PtNi2Al3 (Fmm2) (+1.2% uniaxial strain along [100]) was studied in DFT-r2SCAN, where its largest Al–ligand distance in the first coordination shell equals 2.468 Å and its average strain perpendicular to the loading direction equals -0.304 %.
ordered Mg₀.₇₅Zn₀.₂₅O (R3̄m, rhombohedral) (pressurized to 6 GPa) was studied in DFT-PBEsol, where its electron effective mass equals 0.35 m₀.
Within DFT-PBEsol, La3Al3N2O6 (Cm) is found to have a lattice parameter a of 12.15 Å, a unit cell dimension b of 5.845 Å, a unit-cell edge length c of 7.157 Å, a crystallographic density D_x of 4.948 g/cc, a nearest-neighbor distance averaged over all atoms of 1.914 Å and a β angle of the conventional unit cell of 124.8 °.
Within DFT-r2SCAN, YSc₄AlN₆ (C2, monoclinic) (remark: doubtful) is found to have an electron effective mass of 0.29 m₀.
Experimentally, FeCr2S4 (spinel, Fd-3m) at ambient pressure has a saturation moment per atom of 0.214 μB. Within vdW-DF-cx, daubréelite (FeCr₂S₄) (pressurized to 2 GPa) is found to have a magnetic moment per atom of 0.29 μ_B/atom.
ZnZrI₆ (R3, rhombohedral) (+4.5% [112̄0]/[11̄00] shear strain) was studied in PET-OMat-S+D3(BJ) (machine-learned potential), where its total energy per atom referenced to zero strain equals -0.534 meV/atom and its shear stress σ_s equals -0.124 GPa.
Within PBE+U, Li₂MnVF₁₀ (P1̄, triclinic) is found to have a lattice parameter a of 5.637 Å, a unit cell dimension b of 5.682 Å and a unit-cell edge length c of 7.287 Å.
SiGe (P-3m1) was studied in DFT-PBEsol, where its average volume per atom equals 21.4 Å³ per atom.